DFT results

Calculations on orthorhombic CaPdZn₂ [Pnma, #62] with DFT (r2SCAN) yield a formation energy of -0.53 eV/atom.
With DFT (r2SCAN), we obtain for orthorhombic Mg₁₄HfNb [Amm2, #38] a formation energy of 0.10 eV/atom.
With DFT (r2SCAN), we obtain for tetragonal Mg₂Zn₂Al [P4/mbm, #127] a formation energy of -0.04 eV/atom.
With DFT (r2SCAN), we obtain for monoclinic HfTi₃Bi₂ [C2/m, #12] a formation energy of -0.14 eV/atom.
Calculations on triclinic HgMn₄S₈ [P-1, #2] with r2SCAN+rVV10 yield a formation energy of -0.71 eV/atom.
Calculations on hexagonal Eu₃N₂Cl [P6₃/mmc, #194] with DFT (r2SCAN) yield a formation energy of -1.61 eV/atom.
With DFT (r2SCAN), we obtain for LaCo2Sb2 [I4/mmm] a formation energy of -0.49 eV/atom.
With DFT (r2SCAN), we obtain for Sr6Pd2O [P21/c] a formation energy of -0.92 eV/atom.
With r2SCAN+rVV10, we obtain for monoclinic Tl₂PbPuSe₄ [P2/m, #10] a formation energy of -0.95 eV/atom.
With DFT (r2SCAN), we obtain for RbLiBaF4 [Cmcm] a formation energy of -3.51 eV/atom.
With DFT (r2SCAN), we obtain for cubic Sr₂GaNbO₆ [Fm-3m, #225] a formation energy of -2.97 eV/atom.
Calculations on triclinic AcNpO₄(OH)₂ [P-1, #2] with DFT (r2SCAN) yield a formation energy of -2.47 eV/atom.
With r2SCAN+U, we obtain for Pb2Mn3(HPO4)2(PO4)2 [P21/c] a formation energy of -2.21 eV/atom.
Calculations on tetragonal V₃Mo₂Pd [P4/mmm, #123] with DFT (r2SCAN) yield a formation energy of -0.12 eV/atom.
With DFT (r2SCAN), we obtain for La2Mg2Sb2N [I4/mmm] a formation energy of -1.17 eV/atom.
With DFT (r2SCAN), we obtain for cubic Cs₂NaPuF₆ [Fm-3m, #225] a formation energy of -3.44 eV/atom.
With DFT (r2SCAN), we obtain for tetragonal TiTaIrPt [I-4m2, #119] a formation energy of -0.80 eV/atom.
Calculations on trigonal K₃AgHg₂F₉ [P-3m1, #164] with DFT (r2SCAN) yield a formation energy of -2.08 eV/atom.
Calculations on Hf5MnCo4 [P4/mmm] with DFT (r2SCAN) yield a formation energy of -0.33 eV/atom.
Calculations on monoclinic FrPdPo [C2/m, #12] with r2SCAN+rVV10 yield a formation energy of -0.61 eV/atom.
Calculations on triclinic Ca₅Y₇Al₁₆Cr₂Si₂O₄₈ [P1, #1] with r2SCAN+U yield a formation energy of -3.42 eV/atom.
Calculations on rhombohedral Tl₂CaP₂O₆ [R-3m, #166] with DFT (r2SCAN) yield a formation energy of -2.25 eV/atom.
Calculations on orthorhombic TiPd₈Zn₂ [Immm, #71] with DFT (r2SCAN) yield a formation energy of -0.45 eV/atom.
With DFT (r2SCAN), we obtain for cubic LiBaCl₃ [Pm-3m, #221] a formation energy of -2.54 eV/atom.